First-principles data

r2SCAN meta-GGA run on MgFeRh2 (P4/mmm) finished: optical dielectric constant (real part, 633 nm) = 5.2, ε″(633 nm) = 25
r2SCAN+rVV10 run on Sr₂PtCu (R3m, rhombohedral) finished: optical dielectric constant (real part, 633 nm) = -2.6, ε″(633 nm) = 6.3
r2SCAN meta-GGA run on Nb6CoAs2 (P-62m) finished: optical dielectric constant (real part, 633 nm) = 1.3, ε″(633 nm) = 26
r2SCAN meta-GGA run on La₆PdAg (I4/mmm, tetragonal) finished: optical dielectric constant (real part, 633 nm) = -6.8, ε″(633 nm) = 19
r2SCAN meta-GGA run on LaAg₂SnGe (I4mm, tetragonal) finished: optical dielectric constant (real part, 633 nm) = 4.0, ε″(633 nm) = 16
r2SCAN meta-GGA run on Sc2PdZn3 (Fmmm) finished: optical dielectric constant (real part, 633 nm) = -8.7, ε″(633 nm) = 11
r2SCAN meta-GGA run on ordered Hf₀.₆Zr₀.₄ (Cmcm, orthorhombic) finished: optical dielectric constant (real part, 633 nm) = 1.7, ε″(633 nm) = 27
r2SCAN+rVV10 run on TiTaTe₄ (P2/m, monoclinic) finished: optical dielectric constant (real part, 633 nm) = 3.7, ε″(633 nm) = 4.9
r2SCAN meta-GGA run on CaCu4Al (Cmmm) finished: optical dielectric constant (real part, 633 nm) = -13, ε″(633 nm) = 6.7
r2SCAN meta-GGA run on ScVFe₄ (F4̄3m, cubic) finished: optical dielectric constant (real part, 633 nm) = -9.7, ε″(633 nm) = 24
r2SCAN+rVV10 run on CdSnBi₂ (I4̄2d, tetragonal) finished: optical dielectric constant (real part, 633 nm) = 9.5, ε″(633 nm) = 11
r2SCAN meta-GGA run on Y₂RuAg (P4/mmm, tetragonal) finished: optical dielectric constant (real part, 633 nm) = -2.4, ε″(633 nm) = 15
r2SCAN meta-GGA run on Ti₂Rh₅Ir (Pbam, orthorhombic) finished: optical dielectric constant (real part, 633 nm) = 3.4, ε″(633 nm) = 45
r2SCAN meta-GGA run on La₂Zn₄Al₃Ge (P4̄m2, tetragonal) finished: optical dielectric constant (real part, 633 nm) = -3.1, ε″(633 nm) = 29
r2SCAN+rVV10 run on HfNTe (Pmmn, orthorhombic) finished: optical dielectric constant (real part, 633 nm) = 0.46, ε″(633 nm) = 0.74
r2SCAN meta-GGA run on LaAuAl (Imm2, orthorhombic) finished: optical dielectric constant (real part, 633 nm) = 0.66, ε″(633 nm) = 18
r2SCAN meta-GGA run on ScCuAuAl (F4̄3m, cubic) finished: optical dielectric constant (real part, 633 nm) = -5.0, ε″(633 nm) = 17
r2SCAN meta-GGA run on TlCu₄S₃ (P4/mmm, tetragonal) finished: optical dielectric constant (real part, 633 nm) = 9.1, ε″(633 nm) = 2.8
r2SCAN meta-GGA run on Ta₄W₃Pd (Pmmm, orthorhombic) finished: optical dielectric constant (real part, 633 nm) = -5.4, ε″(633 nm) = 30
r2SCAN+rVV10 run on Ca₂Bi (P4/nmm, tetragonal) finished: optical dielectric constant (real part, 633 nm) = 10, ε″(633 nm) = 6.3
r2SCAN+rVV10 run on CuInTe₂ (R3m, rhombohedral) finished: optical dielectric constant (real part, 633 nm) = 8.9, ε″(633 nm) = 5.5
r2SCAN meta-GGA run on W₈Mo (I4/mmm, tetragonal) finished: optical dielectric constant (real part, 633 nm) = 6.2, ε″(633 nm) = 26
r2SCAN meta-GGA run on Sc₃Rh₄ (R3̄, rhombohedral) finished: optical dielectric constant (real part, 633 nm) = -5.3, ε″(633 nm) = 17
r2SCAN meta-GGA run on NpIr2B2C (I4/mmm) finished: optical dielectric constant (real part, 633 nm) = 3.6, ε″(633 nm) = 19
r2SCAN meta-GGA run on La₂Pt₄ZnGe₃ (P4̄m2, tetragonal) finished: optical dielectric constant (real part, 633 nm) = -0.52, ε″(633 nm) = 13
r2SCAN meta-GGA run on MnCo₃ (I4/mmm, tetragonal) finished: optical dielectric constant (real part, 633 nm) = -5.7, ε″(633 nm) = 20
r2SCAN meta-GGA run on Pd₅AuAl₆ (Cmmm, orthorhombic) finished: optical dielectric constant (real part, 633 nm) = -4.3, ε″(633 nm) = 2.8
r2SCAN meta-GGA run on Sr₂NiAuSn₄ (Amm2, orthorhombic) finished: optical dielectric constant (real part, 633 nm) = 2.1, ε″(633 nm) = 15
r2SCAN meta-GGA run on Fe₃Rh₄Zn (Pmmm, orthorhombic) finished: optical dielectric constant (real part, 633 nm) = 3.9, ε″(633 nm) = 30
r2SCAN meta-GGA run on Y₂Pd₃Ge₂ (C2/m, monoclinic) finished: optical dielectric constant (real part, 633 nm) = -0.87, ε″(633 nm) = 16
r2SCAN meta-GGA run on LaNiAs (I41md) finished: optical dielectric constant (real part, 633 nm) = 2.9, ε″(633 nm) = 15
r2SCAN meta-GGA run on La₃NiGa₁₀ (Pmmm, orthorhombic) finished: optical dielectric constant (real part, 633 nm) = 1.8, ε″(633 nm) = 24